Simulation summary

Formula, Space group, Method, Remark, Result
CoInTiS3, P21/m, r²SCAN+rVV10, -, net magnetization 0.00 Bohr magnetons per atom
HoBi2O4I, P4/mmm, r²SCAN, -, phonon cut-off frequency ν_max 570 cm⁻¹; average phonon frequency 245 cm⁻¹; θD (from mean phonon frequency) 471 K; largest phonon band gap 0 cm⁻¹; zero-point energy 45.6 meV atom⁻¹; specific heat cv at 298 K 0.222 kJ/(kg K)
BaSr3Bi4O12, P1, r²SCAN + SOC, "The undoped crystal's own electrons and holes change the coefficient by 10 μV/K or more up to 10¹⁸ per cm³ at 600 K and up to 10¹⁹ at 900 K, and the second set's often at heavier doping and lower temperature too. Those values, of which some even have their sign reversed, hang on the gap, and on giving electrons and holes the same relaxation time. r2SCAN usually makes a gap too narrow. HSE06 gives these bands a gap of 0.96 eV", intrinsic carrier concentration at room temperature 7.5e+14 per cm³; intrinsic carrier concentration at 600 K 4.2e+17 per cm³; intrinsic carrier concentration at 900 K 4.8e+18 per cm³
IrSbSe4, C2/m, r²SCAN+rVV10, -, specific heat cv at 298 K 0.225 kJ/(kg K)
AgZnGaS3, Cm, r²SCAN + SOC, -, undoped Seebeck coefficient at 900 K -474 uV/K
NiPtF6, P-31c, r²SCAN+U and HSE06, -, total (electronic + ionic) dielectric constant 4.7
MgGeP2, I-42d, r²SCAN, -, total (electronic + ionic) dielectric constant 10.6
Sr2YMoO6, C2/m, r²SCAN+U, -, net magnetization 0.00 Bohr magnetons per atom